DFT results

The ligand transfer F* + AlCl(CH3)2 → CH3* + AlFCl(CH3), which hands CH3 to the added Al atom (originally bonded to 5 F) on α-AlF3(01-12) with one added AlF3 unit (1.92 nm² cell) was studied in r²SCAN+rVV10, where its C-Al distance of the newly formed bond in the product equals 1.91 Å.